{"formula": "B6As", "sg": "R-3m", "xc": "r2SCAN meta-GGA", "average volume per atom [Å3/atom]": 9}
{"formula": "Cu2HfSi2S6", "sg": "C2", "xc": "r2SCAN meta-GGA", "bulk elastic modulus [GPa]": 73}
{"formula": "scandium tantalum sulfide (Sc2TaS6)", "sg": "R-3", "case": "(10-17) surface plane", "xc": "vdW-DF-cx", "WF [eV]": 5.7}
{"formula": "CuNO3", "sg": "R-3c", "xc": "r2SCAN meta-GGA", "bulk elastic modulus [GPa]": 78}
{"formula": "La2Tm3Ru2 intermetallic", "sg": "P-1", "xc": "DFT (PBEsol)", "formation energy per atom [eV per atom]": -0.3}
{"formula": "Ti2Ir3Ga intermetallic", "sg": "C2/m", "case": "(001) surface plane", "xc": "DFT (PBEsol)", "WF [eV]": 4.9}
{"formula": "NaY11Zr3TcO24", "sg": "P1", "xc": "r2SCAN meta-GGA", "bulk elastic modulus [GPa]": 142}
{"formula": "cadmium indium gallium sulfide (CdInGaS4)", "sg": "I-4", "xc": "r2SCAN+rVV10", "density ρ [g/cc]": 4.16, "energy relative to the most stable decomposition products [meV/atom]": 28, "E_coh per atom [eV per atom]": 3.56, "experiment": "CdInGaS4 (hexagonal): density 4.23 g/cm³"}